Computed values

| formula | symmetry | system | method | remark | result |
|---|---|---|---|---|---|
| Pb8Mg2TeS5Se4 | Amm2 | - | SCAN+rVV10 | doubtful: it includes the strain energy of another functional's geometry | formation enthalpy -0.68 eV/atom |
| orthorhombic AlGeTe3 | Cmc21 | 2D sheet, 2-layer stack | r2SCAN+rVV10 | - | D(E) averaged from about 0.2 eV below to about 0.2 eV above E_F 0.413 states/eV per atom |
| hexagonal Ni2PdCo3(11-20) | P-6m2 | 6.3 Å thick layer | DFT-HSE06 | - | D(E) averaged from about 0.2 eV below to about 0.2 eV above E_F 0.183 states/eV per atom; spin polarization around the Fermi energy 39.51 %; largest on-site spin moment 2.242 μB |
| monoclinic BiAgSrSe3 | P21/m | V_Se^0 (next to 1 Ag, 2 Bi and 3 Sr), 24-site supercell | DFT-PBEsol | - | calculated largest eigenvalue gap in the neighborhood of the Fermi level 1.039 eV; calculated energy separation between the highest filled and lowest empty states 1.039 eV |